Calculated properties

Zr4CP4 (I4/mmm, tetragonal) was studied in RPBE, where its calculated VBM–CBM gap equals 0.0 eV.